DFT results

Q: What does the study of a defect (r2SCAN+rVV10, against HSE06's band edges, with one trapped carrier's self-interaction removed) give for Cd on In's site in SrIn2S4 (space group I422)?
A: The formation energy of the defect with the Fermi level at mid-gap, under growth conditions that favour it is 0.73 eV.

Task: estimate the the study of a defect (r2SCAN, against HSE06's band edges) result for a Br_Se center in Cd4Se3S (space group I-42m).
Answer: formation energy of the defect with the Fermi level at mid-gap, under growth conditions that favour it -0.41 eV

Task: estimate the the study of a defect (r2SCAN+rVV10, against HSE06's band edges) result for a H_i center in AgCu9Be5Si5Te20 (space group I-4).
Answer: formation energy of the defect with the Fermi level at mid-gap, under growth conditions that favour it 1.55 eV

Q: What does the study of a defect (r2SCAN+rVV10, against HSE06's band edges, with one trapped carrier's self-interaction removed) give for a N_O center in (COS)(CO2)7 (space group R3)?
A: The formation energy of the defect with the Fermi level at mid-gap, under growth conditions that favour it is 2.20 eV.

Q: What does the study of a defect (r2SCAN, against HSE06's band edges) give for Ag on Ba's site in BaSi2S5 (space group I-42d)?
A: The formation energy of the defect with the Fermi level at mid-gap, under growth conditions that favour it is 0.41 eV.

Q: What does the study of a defect (r2SCAN+rVV10, against HSE06's band edges) give for interstitial H in MgSn5Si4Te12 (space group P312)?
A: The formation energy of the defect with the Fermi level at mid-gap, under growth conditions that favour it is 1.05 eV.

Task: estimate the the study of a defect (r2SCAN+rVV10, against HSE06's band edges) result for a H_i center in CdSe2 (space group P-421m).
Answer: formation energy of the defect with the Fermi level at mid-gap, under growth conditions that favour it 1.39 eV

Task: estimate the the study of a defect (r2SCAN, against HSE06's band edges) result for a H_i center in AcVO4 (space group P21/c).
Answer: formation energy of the defect with the Fermi level at mid-gap, under growth conditions that favour it 0.30 eV

Q: What does the study of a defect (r2SCAN, against HSE06's band edges, with one trapped carrier's self-interaction removed) give for a H_i center in B8 magnesium telluride?
A: The formation energy of the defect with the Fermi level at mid-gap, under growth conditions that favour it is 1.90 eV.

Q: What does the study of a defect (r2SCAN, against HSE06's band edges) give for interstitial F in Mg4ZnO5 (space group C2/m)?
A: The formation energy of the defect with the Fermi level at mid-gap, under growth conditions that favour it is 4.69 eV and the fluorine interstitial defect formation energy relative to the pure element, with the Fermi level at midgap is 1.36 eV.

Q: What does the study of a defect (r2SCAN+rVV10, against HSE06's band edges, with one trapped carrier's self-interaction removed) give for Cd vacancy in CdSiTe3 (space group P42/mnm)?
A: The formation energy of the defect with the Fermi level at mid-gap, under growth conditions that favour it is 0.57 eV.

Task: estimate the the study of a defect (r2SCAN+rVV10, against HSE06's band edges) result for a H_i center in AgCu2TaTe4 (space group P-42m).
Answer: formation energy of the defect with the Fermi level at mid-gap, under growth conditions that favour it 1.79 eV